First-principles data

At the DFT-PBEsol level, a rhombohedral Br3 In1 Sn1(11-20) slab (No. 148) (7.8 Å thin film) shows an electron affinity χ of 3.58 eV.
At the r²SCAN+D3(BJ) level, a tetragonal F6 K2 Na1 Sc1(100) slab (No. 87) (8.9 Å thin film) shows an electron affinity χ of 1.55 eV.
At the DFT-r2SCAN level, Ir(Rh) in a sheet of Rh1 S3 Sb1 (1 in every 8 substituted) shows an electron affinity χ of 4.75 eV.
According to WC, a monoclinic Cs2 Se4 Sr1 Zn2(010) slab (No. 12) (6.3 Å thin film) has an electron affinity χ of 2.70 eV.
According to DFT (LDA), a sheet of ZrP2O6F2 (P-3m1) (1 layer) has an electron affinity χ of 3.97 eV.
At the r²SCAN+D3(BJ) level, a monoclinic Mg3 Mo1 N4(110) slab (No. 12) (11.2 Å thin film) shows an electron affinity χ of 2.52 eV.
At the vdW-DF-C09 level, a tetragonal Br5 Cs2 Ni1(100) slab (No. 107) (15.0 Å thin film) shows an electron affinity χ of 5.26 eV.
At the TM level, a rhombohedral As1 Hg1 Sb1(11-20) slab (No. 160) (7.8 Å thin film) shows an electron affinity χ of 4.02 eV.
According to DFT-r2SCAN, a rhombohedral Na2 O6 Te1 Zr1(11-20) slab (No. 148) (11.1 Å thin film) has an electron affinity χ of 4.03 eV.
According to DFT-PBEsol, the (100) surface of RbKMgH4 (I4mm) (8.1 Å film) has an electron affinity χ of 0.81 eV.
At the r²SCAN+D3(BJ) level, a cubic Hf1 S2(001) slab (No. 227) (5.1 Å thin film) shows an electron affinity χ of 4.38 eV.
According to DFT-HSE06, a cubic Br6 Cs2 Np1(111) slab (No. 225) (12.7 Å thin film) has an electron affinity χ of 3.83 eV.
According to HISS, an orthorhombic Pb2 Se1 Te1(100) slab (No. 31) (11.4 Å thin film) has an electron affinity χ of 3.96 eV.
According to DFT-HSE06, the (110) surface of K2OsBr6 (C2/m) (11.7 Å film) has an electron affinity χ of 4.80 eV.
At the DFT-HSE06 level, a rhombohedral Bi1 I1 Sr2(11-20) slab (No. 166) (7.3 Å thin film) shows an electron affinity χ of 2.92 eV.
At the HSE06+D3 level, a freestanding sheet of monoclinic Bi1 In2 Sb3 Te9 (No. 8) (2-layer) shows an electron affinity χ of 4.76 eV.
At the DFT-PBEsol level, an orthorhombic Be1 S2 Zn1(010) slab (No. 31) (14.5 Å thin film) shows an electron affinity χ of 3.31 eV.
According to HISS, a tetragonal As3 B1 Ga2(100) slab (No. 119) (9.4 Å thin film) has an electron affinity χ of 4.34 eV.
According to r²SCAN+D3(BJ)+SOC, a hexagonal C2 Sc4 Se1 Sn1(11-20) slab (No. 187) (8.5 Å thin film) has an electron affinity χ of 3.47 eV.
At the TASK level, the (100) surface of HgSe (Pmmn) (10.8 Å film) shows an electron affinity χ of 4.50 eV.
According to PBEsol+D3(BJ), a monoclinic Ag1 Cd2 Ga1 Se4(010) slab (No. 8) (8.4 Å thin film) has an electron affinity χ of 4.20 eV.
According to DFT-r2SCAN, an ilmenite-type CaSnO3(10-11) slab (18.2 Å thin film) has an electron affinity χ of 2.45 eV.
At the DFT-r2SCAN level, the (11-20) surface of MgHg3ZnTe5 (R3m) (9.1 Å film) shows an electron affinity χ of 3.96 eV.
At the TASK level, the (11-20) surface of RbAlSbH (R3m) (13.1 Å film) shows an electron affinity χ of 1.77 eV.
At the DFT-r2SCAN level, a (100)-oriented film of Br4 Ca1 K2 (roughly 12 angstroms thick, using the ordered phase's crystallographic axes, outermost bromine atoms replaced by iodine) shows an electron affinity χ of 1.50 eV.
At the DFT-PBEsol level, the (100) surface of CsAlSe2 (C2/c) (10.6 Å film) shows an electron affinity χ of 2.46 eV.
According to DFT-PBEsol, a sheet of PbSnTe2 (Amm2) (2 layers) (remark: doubtful) has an electron affinity χ of 3.38 eV.
At the BEEF-vdW level, a rhombohedral Hg1 In1 P1 Se1(11-20) slab (No. 160) (12.6 Å thin film) shows an electron affinity χ of 4.84 eV.
According to HSE06+D3(BJ), a freestanding sheet of trigonal I1 Sc1 Te1 (No. 156) (2-layer) (remark: doubtful) has an electron affinity χ of 3.28 eV.
According to DFT-HSE06, a trigonal Ba1 Ga1 H1 Sn1(11-20) slab (No. 156) (6.8 Å thin film) (remark: doubtful: the cells may differ in a second way, such as a distortion that only some of them made, so their differences needn't come from the stated change) has an electron affinity χ of 3.66 eV.
According to DFT (LDA), a tetragonal Mg1 Si1 Te4 Tl2(100) slab (No. 121) (16.7 Å thin film) has an electron affinity χ of 4.90 eV.
According to DFT-r2SCAN, the (100) surface of Cu2InAlS2Se2 (C2) (8.3 Å film) has an electron affinity χ of 3.81 eV.